Formula & System & Functional & Remark & Initial-state O 1s core-level binding energy shift relative to the O average in the defect-free film [eV] & Initial-state O 1s core-level shift (CLS) from the same atom's binding energy in the pristine structure [eV] \\
\hline
amorphous InGaZnO4 of low density (5.53 g/cm³) & O atom (bonded to 2 In and 1 Ga; 3.38 Å from the defect) at an O vacancy holding one H (charge +1; as H on metal; the missing O was bonded to 3 In and 1 Zn; nearest metals In at 1.8 Å, In at 2.5 Å, In at 2.8 Å, In at 2.9 Å and Zn at 3.0 Å) & r2SCAN meta-GGA & not checked against measurements; a learned potential made the glass; without the cell's charged background, about 0.2 eV higher per unit of positive charge; with the core hole its sign may differ & 0.60 & 0.62 \\